First-principles data

F at the Σ3(110) twist GB in bcc Mo, interstitial solute, areal density 2.37 nm⁻²
functional: LAK + Landauer transport
remark: the same calculation in r2SCAN missed its lab check on pure metals' clean boundaries; may not be converged
ΔRA relative to the clean boundary: 0.331 fΩ m²
RA product: 1.12 fΩ m²
mean electron reflection probability: 55.5 %
Landauer conductance per unit area: 0.4946 ×10¹⁵ S/m²